Computed values

Compound & Symmetry & Functional & Largest site-resolved magnetic moment [Bohr magnetons] & Spontaneous magnetization [T] & Unsigned degree of spin polarisation at E$_{F}$ [%] & FM stabilisation energy against the most favourable competing order [meV per magnetic atom] \\
\hline
NiZrN$_{2}$ & P4/mmm & DFT (r2SCAN) & 1.36 & 0.00 & 0.00 & -256.5 \\